First-principles data

GaCl [C2/m, #12], +2.4% shear strain between [100] and [010]
functional: B3LYP
computed smallest direct gap: 1.711 eV

GeSi5C6 [P3m1, #156]
functional: GFN1-xTB (tight binding)
computed smallest direct gap: 3.001 eV